Simulation summary

According to collision-limit rate theory on PW6B95-D3(BJ)//ωB97X-D3(BJ), Ni(CH2CHCH2)Cp + BH3 → NiHCp + BH2CH2CHCH2 (ligand exchange, gas phase) (remark: not checked against measurements; no saddle was found, and the real rate may be far lower; needs a change of spin, so may be far slower) has a base-10 logarithm of an upper bound to the triplet-path bimolecular rate constant in cm³ molecule⁻¹ s⁻¹ at 100 °C in the high-pressure limit of -16.4, a base-10 logarithm of an upper bound to the triplet-path bimolecular rate constant in cm³ molecule⁻¹ s⁻¹ at 200 °C in the high-pressure limit of -14.2, a base-10 logarithm of an upper bound to the triplet-path bimolecular rate constant in cm³ molecule⁻¹ s⁻¹ at 300 °C in the high-pressure limit of -12.7 and a base-10 logarithm of an upper bound to the triplet-path bimolecular rate constant in cm³ molecule⁻¹ s⁻¹ at 400 °C in the high-pressure limit of -11.7.
At the collision theory for hard spheres 5 Å across level, the gas-phase conversion of AlH(CH3)2 to Al(CH3)2Cl via protonolysis by HCl with release of H2 (remark: not checked against measurements; no saddle was found, and the real rate may be far lower) shows a log10 of the upper-bound bimolecular rate constant in cm³/(molecule·s) at 100 °C (high-pressure limit) of -9.3, a log10 of the upper-bound bimolecular rate constant in cm³/(molecule·s) at 200 °C (high-pressure limit) of -9.3, a log10 of the upper-bound bimolecular rate constant in cm³/(molecule·s) at 300 °C (high-pressure limit) of -9.2 and a log10 of the upper-bound bimolecular rate constant in cm³/(molecule·s) at 400 °C (high-pressure limit) of -9.2.
According to collision theory for hard spheres 5 Å across, the gas-phase oxidative addition IrCp(CO) + H2 → IrH2Cp(CO) (remark: not checked against measurements; no saddle was found, and the real rate may be far lower; needs a change of spin, so may be far slower; may be far slower at low pressure) has an upper limit of log10 of the reaction rate constant in cm³ per molecule per second (S = 0 pathway, 100 °C, P → ∞) of -8.8, an upper limit of log10 of the reaction rate constant in cm³ per molecule per second (S = 0 pathway, 200 °C, P → ∞) of -8.8, an upper limit of log10 of the reaction rate constant in cm³ per molecule per second (S = 0 pathway, 300 °C, P → ∞) of -8.7 and an upper limit of log10 of the reaction rate constant in cm³ per molecule per second (S = 0 pathway, 400 °C, P → ∞) of -8.7.
According to collision-limit rate theory on CCSD(T)//ωB97X-D3(BJ), the gas-phase formation of Ga(CH3)2Cl and Al(CH3)3 from Ga(CH3)3 and Al(CH3)2Cl via ligand exchange (remark: not checked against measurements; no saddle was found, and the real rate may be far lower) has a log10 of the upper-bound bimolecular rate constant in cm³/(molecule·s) at 100 °C (high-pressure limit) of -13.3, a log10 of the upper-bound bimolecular rate constant in cm³/(molecule·s) at 200 °C (high-pressure limit) of -12.5, a log10 of the upper-bound bimolecular rate constant in cm³/(molecule·s) at 300 °C (high-pressure limit) of -11.9 and a log10 of the upper-bound bimolecular rate constant in cm³/(molecule·s) at 400 °C (high-pressure limit) of -11.5.
At the collision-limit rate theory on CCSD(T)//ωB97X-D3(BJ) level, the gas-phase reaction between HfCl4 and SiCl2 yielding the insertion product Hf(SiCl3)Cl3 (remark: the same calculation in ωB97M-V missed its lab check on rates; no saddle was found, and the real rate may be far lower; may be far slower at low pressure; the bond is only partly broken in the product) shows a log10 of the upper-bound bimolecular rate constant in cm³/(molecule·s) at 100 °C (high-pressure limit) of -9.9, a log10 of the upper-bound bimolecular rate constant in cm³/(molecule·s) at 200 °C (high-pressure limit) of -10.7, a log10 of the upper-bound bimolecular rate constant in cm³/(molecule·s) at 300 °C (high-pressure limit) of -11.3 and a log10 of the upper-bound bimolecular rate constant in cm³/(molecule·s) at 400 °C (high-pressure limit) of -11.6.
According to collision-limit rate theory on CCSD(T)//ωB97X-D3(BJ), the gas-phase ligand exchange HfI4 + AlH3 → HfHI3 + AlH2I (remark: not checked against measurements; no saddle was found, and the real rate may be far lower) has a log10 of the upper-bound bimolecular rate constant in cm³/(molecule·s) at 100 °C (high-pressure limit) of -13.8, a log10 of the upper-bound bimolecular rate constant in cm³/(molecule·s) at 200 °C (high-pressure limit) of -12.4, a log10 of the upper-bound bimolecular rate constant in cm³/(molecule·s) at 300 °C (high-pressure limit) of -11.4 and a log10 of the upper-bound bimolecular rate constant in cm³/(molecule·s) at 400 °C (high-pressure limit) of -10.7.
According to collision theory for hard spheres 5 Å across, the gas-phase formation of IrHCl2 and AlH2Cl from IrCl3 and AlH3 via ligand exchange (remark: not checked against measurements; no saddle was found, and the real rate may be far lower; the pair may be trapped as a complex) has a log10 of the upper-bound bimolecular rate constant in cm³/(molecule·s) at 100 °C (high-pressure limit) of -9.4, a log10 of the upper-bound bimolecular rate constant in cm³/(molecule·s) at 200 °C (high-pressure limit) of -9.3, a log10 of the upper-bound bimolecular rate constant in cm³/(molecule·s) at 300 °C (high-pressure limit) of -9.3 and a log10 of the upper-bound bimolecular rate constant in cm³/(molecule·s) at 400 °C (high-pressure limit) of -9.2.
According to collision-limit rate theory on CCSD(T)//ωB97X-D3(BJ), the gas-phase ligand exchange Al(CH3CH(CH3)O)(CH3)2 + Zn(C2H5)2 → Al(CH3CH(CH3)O)(C2H5)(CH3) + Zn(C2H5)(CH3) (remark: not checked against measurements; no saddle was found, and the real rate may be far lower) has a log10 of the upper-bound bimolecular rate constant in cm³/(molecule·s) at 100 °C (high-pressure limit) of -9.9, a log10 of the upper-bound bimolecular rate constant in cm³/(molecule·s) at 200 °C (high-pressure limit) of -9.8, a log10 of the upper-bound bimolecular rate constant in cm³/(molecule·s) at 300 °C (high-pressure limit) of -9.8 and a log10 of the upper-bound bimolecular rate constant in cm³/(molecule·s) at 400 °C (high-pressure limit) of -9.8.
At the collision theory for hard spheres 5 Å across level, gas-phase ligand exchange between NbCl5 and Al(N(CH3)2)3 to form Nb(N(CH3)2)Cl4 and Al(N(CH3)2)2Cl (remark: not checked against measurements; no saddle was found, and the real rate may be far lower; one step's saddle wasn't found in DFT) shows a log10 of the upper-bound bimolecular rate constant in cm³/(molecule·s) at 100 °C (high-pressure limit) of -9.7, a log10 of the upper-bound bimolecular rate constant in cm³/(molecule·s) at 200 °C (high-pressure limit) of -9.6, a log10 of the upper-bound bimolecular rate constant in cm³/(molecule·s) at 300 °C (high-pressure limit) of -9.6 and a log10 of the upper-bound bimolecular rate constant in cm³/(molecule·s) at 400 °C (high-pressure limit) of -9.5.
At the collision-limit rate theory on PW6B95-D3(BJ)//ωB97X-D3(BJ) level, the formation of NiH(tmeda)Cl and Al(CH3)2Cl from Ni(tmeda)Cl2 and AlH(CH3)2 by gas-phase ligand exchange (tmeda: tetramethylethylenediamine) (remark: not checked against measurements; no saddle was found, and the real rate may be far lower; a ground state's spin is unsure) shows a log10 of the upper-bound bimolecular rate constant in cm³/(molecule·s) at 100 °C (high-pressure limit) of -9.6, a log10 of the upper-bound bimolecular rate constant in cm³/(molecule·s) at 200 °C (high-pressure limit) of -9.5, a log10 of the upper-bound bimolecular rate constant in cm³/(molecule·s) at 300 °C (high-pressure limit) of -9.5 and a log10 of the upper-bound bimolecular rate constant in cm³/(molecule·s) at 400 °C (high-pressure limit) of -9.5.
At the collision-limit rate theory on r2SCAN-D4//ωB97X-D3(BJ) level, the protonolysis reaction Al(CH3)2Cl + (CH3)2NNH2 → Al(CH3N(CH3)NH)(CH3)2 + HCl in the gas phase (remark: the same calculation in ωB97M-V missed its lab check on rates; no saddle was found, and the real rate may be far lower; the pair may be trapped as a complex) shows a log10 of the upper-bound bimolecular rate constant in cm³/(molecule·s) at 100 °C (high-pressure limit) of -20.3, a log10 of the upper-bound bimolecular rate constant in cm³/(molecule·s) at 200 °C (high-pressure limit) of -18.3, a log10 of the upper-bound bimolecular rate constant in cm³/(molecule·s) at 300 °C (high-pressure limit) of -17.0 and a log10 of the upper-bound bimolecular rate constant in cm³/(molecule·s) at 400 °C (high-pressure limit) of -16.0.
At the collision theory for hard spheres 5 Å across level, the gas-phase reaction MoCl5 + SiH3OSiOSiH3 → Mo(SiCl(OSiH3)2)Cl4 (second reactant: a molecular model of a twofold Si, which is a silylene; surface modeled: silica) (remark: not checked against measurements; no saddle was found, and the real rate may be far lower) shows a log10 of the upper-bound bimolecular rate constant in cm³/(molecule·s) at 100 °C (high-pressure limit) of -9.6, a log10 of the upper-bound bimolecular rate constant in cm³/(molecule·s) at 200 °C (high-pressure limit) of -9.6, a log10 of the upper-bound bimolecular rate constant in cm³/(molecule·s) at 300 °C (high-pressure limit) of -9.5 and a log10 of the upper-bound bimolecular rate constant in cm³/(molecule·s) at 400 °C (high-pressure limit) of -9.5.
According to collision theory for hard spheres 5 Å across, SiH4 oxidative addition at the iridium center of Ir(acac)(CO) yielding IrH(SiH3)(acac)(CO) in the gas phase (acac: acetylacetonate) (remark: not checked against measurements; no saddle was found, and the real rate may be far lower; may be far slower at low pressure) has a log10 of the upper-bound bimolecular rate constant in cm³/(molecule·s) at 100 °C (high-pressure limit) of -9.4, a log10 of the upper-bound bimolecular rate constant in cm³/(molecule·s) at 200 °C (high-pressure limit) of -9.3, a log10 of the upper-bound bimolecular rate constant in cm³/(molecule·s) at 300 °C (high-pressure limit) of -9.3 and a log10 of the upper-bound bimolecular rate constant in cm³/(molecule·s) at 400 °C (high-pressure limit) of -9.3.
According to collision-limit rate theory on r2SCAN-D4//ωB97X-D3(BJ), the gas-phase formation of HfHF3 and BH2F from HfF4 and BH3 via ligand exchange (remark: not checked against measurements; no saddle was found, and the real rate may be far lower) has a log10 of the upper-bound bimolecular rate constant in cm³/(molecule·s) at 100 °C (high-pressure limit) of -17.8, a log10 of the upper-bound bimolecular rate constant in cm³/(molecule·s) at 200 °C (high-pressure limit) of -15.7, a log10 of the upper-bound bimolecular rate constant in cm³/(molecule·s) at 300 °C (high-pressure limit) of -14.4 and a log10 of the upper-bound bimolecular rate constant in cm³/(molecule·s) at 400 °C (high-pressure limit) of -13.4.
According to collision-limit rate theory on PBE0-D3(BJ)//ωB97X-D3(BJ), the gas-phase formation of ScBr2Cl and Al(CH3)2Br from ScBr3 and Al(CH3)2Cl via ligand exchange (remark: not checked against measurements; no saddle was found, and the real rate may be far lower; the pair may be trapped as a complex) has a log10 of the upper-bound bimolecular rate constant in cm³/(molecule·s) at 100 °C (high-pressure limit) of -9.7, a log10 of the upper-bound bimolecular rate constant in cm³/(molecule·s) at 200 °C (high-pressure limit) of -9.7, a log10 of the upper-bound bimolecular rate constant in cm³/(molecule·s) at 300 °C (high-pressure limit) of -9.6 and a log10 of the upper-bound bimolecular rate constant in cm³/(molecule·s) at 400 °C (high-pressure limit) of -9.6.
At the collision-limit rate theory on CCSD(T)//ωB97X-D3(BJ) level, the gas-phase protolysis NiCl2 + CH3OH → Ni(CH3O)Cl + HCl (remark: the same calculation in ωB97M-V missed its lab check on rates; no saddle was found, and the real rate may be far lower; a large T1 diagnostic) shows a log10 of the upper-bound bimolecular rate constant in cm³/(molecule·s) at 100 °C (high-pressure limit) of -16.1, a log10 of the upper-bound bimolecular rate constant in cm³/(molecule·s) at 200 °C (high-pressure limit) of -14.5, a log10 of the upper-bound bimolecular rate constant in cm³/(molecule·s) at 300 °C (high-pressure limit) of -13.5 and a log10 of the upper-bound bimolecular rate constant in cm³/(molecule·s) at 400 °C (high-pressure limit) of -12.8.
At the collision-limit rate theory on ωB97M-V//ωB97X-D3(BJ) level, the gas-phase reaction between ScCl3 and SiF2 yielding the insertion product Sc(SiClF2)Cl2 (remark: this method missed its lab check on rates; no saddle was found, and the real rate may be far lower; one step's saddle wasn't found in DFT; may be far slower at low pressure; the bond is only partly broken in the product) shows a log10 of the upper-bound bimolecular rate constant in cm³/(molecule·s) at 100 °C (high-pressure limit) of -9.5, a log10 of the upper-bound bimolecular rate constant in cm³/(molecule·s) at 200 °C (high-pressure limit) of -9.4, a log10 of the upper-bound bimolecular rate constant in cm³/(molecule·s) at 300 °C (high-pressure limit) of -9.4 and a log10 of the upper-bound bimolecular rate constant in cm³/(molecule·s) at 400 °C (high-pressure limit) of -9.6.